ordered Sn$_{0.75}$Si$_{0.25}$O$_{2}$ (R$\bar{3}$) was studied in optB86b-vdW, where its m$_{e}$* equals 0.19 m₀.
Within TASK, RbSnP (P3m1) is found to have a m$_{e}$* of 0.19 m₀.
In$_{4}$AlP$_{4}$As (Imm2) was studied in r²SCAN, where its m$_{e}$* equals 0.10 m₀.
Sc$_{2}$Br$_{4}$ICl (Cm) was studied in rVV10, where its m$_{e}$* equals 1.29 m₀.
Ba$_{3}$RaF$_{8}$ (Pm$\bar{3}$m) was studied in PBEsol, where its m$_{e}$* equals 0.47 m₀.
Within r²SCAN, CsLi2AsBr6 (R-3) (remark: doubtful) is found to have a m$_{e}$* of 0.98 m₀.
Ba$_{4}$SiGeTe$_{4}$Se$_{4}$ (Pm) was studied in r²SCAN, where its m$_{e}$* equals 0.51 m₀.
Within PBEsol, RbZnAs (P$\bar{6}$m2) (remark: doubtful: the gap is so narrow that the bands may be inverted) is found to have a m$_{e}$* of 0.04 m₀.
Sr$_{2}$MgI$_{6}$ (C2/m) was studied in r2SCAN+rVV10, where its m$_{e}$* equals 0.40 m₀.
Within PBEsol, AuSbF$_{6}$ (R$\bar{3}$) is found to have a m$_{e}$* of 0.59 m₀.
Within PBEsol, MgCd4Se4S (P1) is found to have a m$_{e}$* of 0.10 m₀.
ordered In$_{0.2}$Al$_{0.8}$Sb (Imm2) was studied in r²SCAN (remark: doubtful), where its m$_{e}$* equals 0.30 m₀.